DFT results

compound  space group  functional  remark  result
intermetallic TaRh<sub>2</sub>Al<sub>3</sub>  P4mm  MS-B86bl  doubtful: the average over energy may be far from the value at the Fermi level itself, and can even change the other way  N(E) within ~0.2 eV of E<sub>F</sub> 0.474 states/eV per atom
MgHfIrIn  F-43m  PBEsol+D3(BJ)-ATM  -  lowest zone-center optical phonon frequency (negative if imaginary) 135.1 1/cm; Δn (n<sub>e</sub> − n<sub>o</sub>) 0.000